First-principles data

r2SCAN meta-GGA gives TlPrTe4 (space group #125) a volume of 35.3 Å³/atom.

r2SCAN meta-GGA gives CuBe31O32 (space group #42) a shear modulus of 114 GPa and a Young's modulus of 290 GPa.

r2SCAN+rVV10 predicts that HgCd2Te3 (space group #9) has an energy of formation of -0.39 eV/atom.

r2SCAN meta-GGA gives the La2Ir2Si (100) surface (space group #15) a surface energy of 1.04 J/m2.